Calculated properties

When an interstitial C atom (C_i) in baddeleyite-type hafnia (total magnetization (μB): 0 for q = +4, 1 for q = +3, metastable minimum for q = +3) is calculated with HISS (remark: one charge is never the lowest (negative U); the host also self-traps holes; such values missed their lab check), the vertical luminescence energy for valence-band hole capture, initial defect charge +3 is 3.85 eV and the E_abs for hole photoemission to the valence band from q = +4 (vertical) is 6.30 eV.